First-principles data

At the SCAN+rVV10 level, a CuZnAs(11-20) slab (space group #186) (film thickness 8.2 Å) (remark: doubtful: it includes the strain energy of another functional's geometry) shows a surface energy of 0.9 J/m2. At the LDA level, a Pt4In(1 0 0) slab (space group #87) (film thickness 12.5 Å) (remark: doubtful: it includes the strain energy of another functional's geometry) shows a surface energy of 1.9 J/m2.